Simulation summary

* NaNbO3 (space group Pm, monoclinic): SCAN (remark: doubtful: it includes the strain energy of another functional's geometry) energy relative to the Pm-3m phase -10.59 meV atom⁻¹
* SrTiO3 (space group P4mm, tetragonal): LDA+U (remark: doubtful: it includes the strain energy of another functional's geometry) energy relative to the Pm-3m phase 0.21 meV atom⁻¹
* rhombohedral Sb (space group R-3m), started as R-3m: GGA-PBE (remark: doubtful: it includes the strain energy of another functional's geometry) energy relative to the Pm-3m phase -30.15 meV atom⁻¹
* cubic BaSnO3 (space group Pm-3m, cubic), initial structure: R3m: PW91 (remark: doubtful: it includes the strain energy of another functional's geometry) energy relative to the Pm-3m phase -0.32 meV atom⁻¹